Formula & Symmetry & Functional & Calculated smallest direct gap [eV] \\
\hline
C1 N4 Sn2 & Aea2 & HSE06 & 3.023 \\